1. monoclinic thallium actinium oxide TlAc3O3 (C2/m, no. 12): r2SCAN+rVV10 formation energy from the elements -2.75 eV/atom
2. cubic NbRuZn4 intermetallic (F-43m, no. 216): r²SCAN modulus of rigidity 82.0 GPa, tensile modulus 212 GPa, lateral contraction ratio ν 0.29, density 9.15 g/cm3, hydrostatic bulk modulus 170 GPa, A^U 0.09
3. rhombohedral La3Ni8In intermetallic (R3m, no. 160): r²SCAN modulus of rigidity 35.0 GPa, tensile modulus 95.5 GPa, lateral contraction ratio ν 0.36, density 8.83 g/cm3, hydrostatic bulk modulus 117 GPa, A^U 0.31
4. MgIrCu (Imma): r²SCAN average QTAIM charge of Mg 1.62 e, average QTAIM charge of Ir -1.47 e, average QTAIM charge of Cu -0.15 e
5. tetragonal LaCu4Au8 intermetallic (I4/mmm, no. 139): r²SCAN mean atomic volume 17.0 Å³ per atom
6. orthorhombic vanadium chromium silicide V12CrSi3 (Pmmm, no. 47): r²SCAN avg. Bader vol. (V) 11.4 Å^3, avg. Bader vol. (Cr) 15.0 Å^3, avg. Bader vol. (Si) 17.7 Å^3
7. orthorhombic rubidium protactinium tungsten oxide RbPaWO6 (Imma, no. 74): r²SCAN per-atom electron population of the occupied W(5d) states 3.0, occupied W 5d band center relative to the valence band maximum -4.35 eV, per-atom electron population of the occupied O(2p) states 4.7, occupied O 2p band center relative to the valence band maximum -2.24 eV
8. ScRhIn (P-62m): r²SCAN interband contribution to ε2 at 0.5 eV 88, interband contribution to ε2 at 0.75 eV 32, interband contribution to ε2 at 1 eV 23, interband contribution to ε2 at 1.25 eV 20, interband contribution to ε2 at 1.5 eV 15, interband contribution to ε2 at 2 eV 17
9. monoclinic potassium strontium lanthanum telluride KSr2LaTe4 (P2/m, no. 10): r2SCAN + SOC SOC-corrected r2SCAN band gap 1.13 eV
10. hexagonal SrNi2Rh3 intermetallic (P6/mmm, no. 191): r²SCAN unscreened plasma frequency 4.56 eV, rms electron group velocity at EF 3.56 ×10⁵ m/s, ρλ 9.23 ×10⁻¹⁶ Ω m², lowest free-carrier plasma energy 3.94 eV, maximum Drude plasma frequency 4.84 eV, figure of merit ρλ along the optimal transport axis 8.88 ×10⁻¹⁶ Ω m²
11. tetragonal CaRh2In2 intermetallic (P4/mbm, no. 127): r²SCAN In-site Vzz -6.47 ×10²¹ V/m², quadrupole asymmetry parameter for indium 0.16, absolute value of eQV_zz/h at the indium nucleus 121 MHz, highest NQR transition frequency for In 20.1 MHz
12. monoclinic SbTeSe3 (P21/m, no. 11): r2SCAN+rVV10 σ_abs/V for a small spherical nanoparticle in water at λ = 400–700 nm 7.6 μm²/μm³, σ_abs/V for a small spherical nanoparticle in water at λ = 700–1350 nm 3.6 μm²/μm³